## ZnF2(110), top Zn atom (originally bonded to 5 F) carrying 1 THF, 1.65 nm² cell
r²SCAN+rVV10 results
Bader charge on Zn: 1.52 e
net Bader charge of all ligands: 0.11 e
displacement of the Zn atom toward the vacuum: 0.14 Å
smallest bond length linking the zinc atom to the surface: 2.03 Å
residual coordination number of the Zn atom to the surface: 5